Calculated properties

Within HSE06, Au substituting for In in AgInTe2 [I-42d] (1 in 8) is found to have a calculated largest energy gap near the Fermi level of 0.712 eV and a calculated energy separation between the highest filled and lowest empty states of 0.000 eV. As measured, undoped AgInTe2 (chalcopyrite, I-42d) has a band gap of 0.95 eV (thermal gap at 0 K).